DFT results

Compound & Case & Functional & Remark & Zero-point vibrational energy correction to the permeation barrier height [eV] \\
\hline
glassy As$_2$Se$_3$ & one Ar atom, in the limiting constriction of one cell, whose centre lies 2.2 Å from the nearest atom of the undistorted network, shortest contact 2.95 Å for Ar···As & r²SCAN+rVV10 & not checked against measurements; a learned potential made the glass; the top is approximate, as no saddle converged & 0.02 \\